Q: What does RPBE ΔSCF on r²SCAN+rVV10 geometries give for a surface Co atom (bonded to 9 Co, and to Hf of the adsorbate; 0.2 Å below the adsorbate-free surface's top heavy atom) beside intact adsorbed HfBr4 on clean (0001) surface of cobalt (surface coverage 1.19 nm⁻²) (remark: its lab check passed, but had no case like this; its calibration, in a metal, may not carry over; about the mean of a spin-split line)?
A: The Co 2p3/2 core-level binding energy (CLBE, Fermi-level reference, aligned to one measured peak) is 778.40 eV.